rhombohedral Fe8CoZn3O16 (space group R3m) / r²SCAN+U / net magnetic moment μ: 0.00 μB per atom
cubic TaC, no spin / DFT (r2SCAN) / formation energy: -0.69 eV per atom [measured: TaC (Fm-3m): formation enthalpy = -142 kJ/mol (298 K)]
Mn3Pd12Ga (space group P4/mmm) / DFT (r2SCAN) (remark: the magnetic order is undecided) / largest site-resolved magnetic moment: 4.19 Bohr magnetons / spontaneous magnetization: 0.73 T / absolute DOS spin polarization at EF: 26 % / magnetic energy difference ΔE = E_other − EFM (lowest-energy other order): 4 meV per magnetic atom
TiSn2O4 (space group P42/mbc) / DFT (r2SCAN) / net magnetic moment μ: 0.00 μB per atom
monoclinic Zn4Mg13Sr2 (space group C2/m) / r²SCAN+rVV10 / volumetric mass density: 2.91 g cm⁻³ / decomposition energy (negative if stable): 8 meV/atom / crystal binding energy relative to isolated atoms: 1.89 eV per atom / DOS at the Fermi level: 0.38 per eV per atom
Ta2As4O15 (space group P21), (012) surface / DFT (r2SCAN) (remark: perhaps lowered by a distortion) / E_surf: 0.63 J/m2
hexagonal Pd6Ca2P3 (space group P-62m) / DFT (r2SCAN) / volumetric mass density: 7.12 g cm⁻³ / decomposition energy (negative if stable): 14 meV/atom / crystal binding energy relative to isolated atoms: 4.40 eV per atom / DOS at the Fermi level: 0.24 per eV per atom
orthorhombic AlCuSc (space group Amm2) / DFT (r2SCAN) / mean formation energy of a set of vacancies: 1.50 eV